1. SrCaGe (space group Pnma): revTPSS (remark: doubtful: it includes the strain energy of another functional's geometry) formation energy -0.67 eV/atom
2. W3Se4S2, atomically thin sheet: optB88-vdW formation energy -0.64 eV/atom
3. HfZrNbN3 (space group Imm2): PBE formation energy -1.47 eV/atom
4. Nb2W2S5Te3 (space group Cm): LDA (remark: doubtful: it includes the strain energy of another functional's geometry) formation energy -0.82 eV/atom
5. ordered Hg0.2Zn0.8S (space group R3m): SevenNet-0 (machine-learned potential) formation energy -0.65 eV/atom
6. β-quartz silicon(IV) oxide: PBE (remark: doubtful: it includes the strain energy of another functional's geometry) formation energy -2.59 eV/atom; vs expt.: SiO2 (alpha, P3121): formation enthalpy = -910.94 kJ/mol, or -3.1471 eV/atom (298 K)
7. Co3Ni3Sn4S4 (space group Cm): SevenNet-l3i5 (machine-learned potential) formation energy -0.39 eV/atom
8. FeB-type YNi: r²SCAN (remark: doubtful: it includes the strain energy of another functional's geometry) formation energy -0.40 eV/atom
9. ordered ScTa0.5Nb0.5O4 (space group P2): r²SCAN formation energy -3.43 eV/atom
10. NaLi2Sc3N3Cl3 (space group Cm): revPBE (remark: doubtful: it includes the strain energy of another functional's geometry) formation energy -1.44 eV/atom
11. SnMoS4 (space group Cm), atomically thin sheet, 1 layer: PBE+D3(BJ) formation energy -0.37 eV/atom
12. AuCdSn2 (space group P-3m1): PET-MAD-S 1.6 (machine-learned potential) formation energy -0.07 eV/atom